First-principles data

Mg2PI in P3m1
functional: PET-MAD-S 1.6 (machine-learned potential)
lowest ω_opt(Γ) (< 0 if imaginary): 70.85 1/cm